First-principles data

compound, case, theory, remark, result
"monoclinic ZrO₂ in P21/c symmetry with an Si fraction of 12.5% on the cation sites, dopants occupying neighbouring cation planes in turn, the planes normal to c of the polar phase", "stress-free, Zr28Si4O64 cell", PBEsol, the monoclinic phase is strongly distorted, "orientationally averaged static dielectric constant, clamped cell 20.3; smallest principal component of the clamped static dielectric tensor 17.4; median principal value of the static relative permittivity tensor, constant strain 20.0; ε_max^S (static, largest principal value) 23.6"
"Hf₀.₅Zr₀.₅O₂ with the monoclinic P21/c structure, Sr acceptors on 6.25% of the cation sublattice, O-site vacancies (3.12%) providing charge compensation", "clamped to the polar phase's (111) plane at 0% biaxial strain, in its own lowest orientation, one quasi-random Hf15Zr15Sr2O62 cell", PBEsol, not checked against measurements; the monoclinic phase is strongly distorted, "orientationally averaged static dielectric constant, clamped cell 23.4; out-of-plane static dielectric constant at constant strain, long axis about 55° and twofold axis about 55° off the film normal, the normal lying in its acute angle 21.7; average high-frequency dielectric constant ε_∞ 4.99; smallest principal component of the clamped static dielectric tensor 17.8; median principal value of the static relative permittivity tensor, constant strain 23.1; ε_max^S (static, largest principal value) 29.4"
t-phase ZrO₂ (P42/nmc) with 6.25% La (cation-site basis) and 1.56% compensating O vacancies (O-site basis), "clamped to the polar phase's (001) plane at -2% biaxial strain, in its own lowest orientation, one quasi-random Zr30La2O63 cell", r2SCAN, "the same calculation in r2SCAN+rVV10 missed its lab check; the tetragonal cell is distorted, and is tetragonal only on average; functionals disagree widely", "orientationally averaged static dielectric constant, clamped cell 50.5; static relative permittivity perpendicular to the film (constant strain, fourfold axis normal to the film) 20.9; smallest principal component of the clamped static dielectric tensor 20.8; median principal value of the static relative permittivity tensor, constant strain 44.3; ε_max^S (static, largest principal value) 86.2"
"calcium and tungsten co-doped tetragonal-phase Hf₀.₅Zr₀.₅O₂ (P42/nmc), at 6.25% and 6.25% of cation sites, respectively", "stress-free, one quasi-random Hf14Zr14Ca2W2O64 cell", r2SCAN, "the same calculation in r2SCAN+rVV10 missed its lab check; the tetragonal cell is distorted, and is tetragonal only on average", "orientationally averaged static dielectric constant, clamped cell 44.9; smallest principal component of the clamped static dielectric tensor 21.3; median principal value of the static relative permittivity tensor, constant strain 49.4; ε_max^S (static, largest principal value) 63.9"
polar o-HfO₂ with 6.25% of the cations replaced by La and 1.56% of the O sites left vacant as compensation, "(001) film at +1% biaxial strain, one quasi-random Hf30La2O63 cell", r²SCAN+rVV10, not checked against measurements, "orientationally averaged static dielectric constant, clamped cell 23.0; static relative permittivity ε_r along the film normal at constant strain 23.8; average high-frequency dielectric constant ε_∞ 4.70; ε_11^S (static, a = long axis) 20.6; static dielectric constant along b at fixed strain 24.7; clamped static relative permittivity along the polar axis c 23.8"
polar o-ZrO₂ with 6.25% of the cations replaced by Al and 1.56% of the O sites left vacant as compensation, "(001) film at -2% biaxial strain, one quasi-random Zr30Al2O63 cell", r2SCAN, not checked against measurements, "orientationally averaged static dielectric constant, clamped cell 28.4; static relative permittivity ε_r along the film normal at constant strain 38.3; average high-frequency dielectric constant ε_∞ 4.94; ε_11^S (static, a = long axis) 21.0; static dielectric constant along b at fixed strain 25.9; clamped static relative permittivity along the polar axis c 38.3"
"tetragonal P42/nmc phase of ZrO₂ with Sc on 6.25% of the cation sublattice, 1.56% of O sites vacant for charge compensation and a further 1.56% vacant without compensation", "stress-free, one quasi-random Zr30Sc2O62 cell", r²SCAN+rVV10, this method missed its lab check, "orientationally averaged static dielectric constant, clamped cell 42.7; smallest principal component of the clamped static dielectric tensor 20.1; median principal value of the static relative permittivity tensor, constant strain 52.6; ε_max^S (static, largest principal value) 55.5"
8-formula-unit anatase TiO₂ cell containing 2 Pb_Ti and 2 oxygen vacancies (V_O), "lowest arrangement found, stress-free, space group P-1, the ideal anatase cell's axes a ≤ b, single domain at 0 K and fixed strain", PBEsol, the same calculation in r2SCAN+rVV10 missed its lab check; the anatase cell is probably only metastable, mean static dielectric constant ε_0 18.7; static relative permittivity along the a axis 18.6; zero-frequency dielectric constant for E ∥ b 15.3; static k value in the c direction 22.3